Computed values

r2SCAN gives InVSc2C (space group P4/mmm) an interband ε2 at 3 eV of 15 and an interband ε2 at 5 eV of 8.8.